[PBE] YNiAs [P63/mmc]: volumetric mass density = 6.70 g/cm3, decomposition energy ΔEd (compound minus competing phases) = 7 meV per atom, energy of cohesion = 5.04 eV atom⁻¹, N(EF) = 0.46 per eV per atom
[PBE+U] calcite-type ferric borate: volumetric mass density = 4.09 g/cm3 [lab value: density = 4.28 g/cm³ (trigonal, 298 K, X-ray density)]
[PBE] scandium iron cobalt boride ScFeCo2B2 [Cmmm, #65]: volumetric mass density = 6.42 g/cm3, decomposition energy ΔEd (compound minus competing phases) = 19 meV per atom, energy of cohesion = 5.76 eV atom⁻¹, N(EF) = 0.76 per eV per atom
[r2SCAN+D4] PI3·H2O [Cm, #8]: volumetric mass density = 3.80 g/cm3
[r2SCAN] vanadium platinum silicide VPtSi [Pnma, #62]: volumetric mass density = 10.53 g/cm3, energy of cohesion = 5.79 eV atom⁻¹
[r2SCAN] Sr-Zn-Ga compound SrZnGa [P6_3/mmc, #194]: volumetric mass density = 4.94 g/cm3, decomposition energy ΔEd (compound minus competing phases) = 16 meV per atom, energy of cohesion = 2.44 eV atom⁻¹, N(EF) = 0.73 per eV per atom
[r2SCAN+D4] GeAsH3Br4 [P1, #1]: volumetric mass density = 3.46 g/cm3
[r2SCAN+rVV10] AgPbSeF [P4/nmm, #129]: volumetric mass density = 8.63 g/cm3, decomposition energy ΔEd (compound minus competing phases) = 0 meV per atom, energy of cohesion = 3.65 eV atom⁻¹
[r2SCAN] Pt5SnSi [P4/mmm]: volumetric mass density = 16.72 g/cm3, decomposition energy ΔEd (compound minus competing phases) = -20 meV per atom, energy of cohesion = 5.76 eV atom⁻¹, N(EF) = 0.14 per eV per atom
[r2SCAN+U] strontium nickel fluoride SrNiF5 [C2/m, #12]: volumetric mass density = 4.63 g/cm3, decomposition energy ΔEd (compound minus competing phases) = 3 meV per atom
[PBE] LiB2H7 [C2]: volumetric mass density = 0.62 g/cm3, decomposition energy ΔEd (compound minus competing phases) = 55 meV per atom, energy of cohesion = 3.19 eV atom⁻¹
[r2SCAN+rVV10] Cu2ZnTiTe4 [I-42m]: volumetric mass density = 5.75 g/cm3, decomposition energy ΔEd (compound minus competing phases) = 140 meV per atom, energy of cohesion = 3.47 eV atom⁻¹
[r2SCAN+U] CoAlF6 [P-1]: volumetric mass density = 3.71 g/cm3, decomposition energy ΔEd (compound minus competing phases) = 21 meV per atom
[r2SCAN+U] lithium titanium vanadium oxide Li3TiV3O8 [R-3m, #166]: volumetric mass density = 3.98 g/cm3, decomposition energy ΔEd (compound minus competing phases) = 35 meV per atom
[r2SCAN+U] cobalt scandium fluoride Co2Sc3F15 [Pm, #6]: volumetric mass density = 2.81 g/cm3, decomposition energy ΔEd (compound minus competing phases) = 26 meV per atom
[r2SCAN] Mn7Ge3 [I4/mmm]: volumetric mass density = 7.15 g/cm3, decomposition energy ΔEd (compound minus competing phases) = 12 meV per atom, energy of cohesion = 3.59 eV atom⁻¹, N(EF) = 0.49 per eV per atom